crystal  space group  functional  result
rhombohedral KTlPb2Br6  No. 146  rev-vdW-DF2  lowest zone-center optical phonon frequency (negative if imaginary) 29.11 cm-1
rhombohedral RbAgF2  No. 166  r2SCAN meta-GGA  lowest zone-center optical phonon frequency (negative if imaginary) 72.52 cm-1; average high-frequency dielectric constant 2.309; directionally averaged long-wavelength refractive index 1.520; double refraction (n_e − n_o) -0.025
cubic TiNbMoCo  No. 216  DFT (PBEsol)  lowest zone-center optical phonon frequency (negative if imaginary) 202.3 cm-1
cubic ZrTaV4  No. 216  DFT (PBEsol)  lowest zone-center optical phonon frequency (negative if imaginary) 147.4 cm-1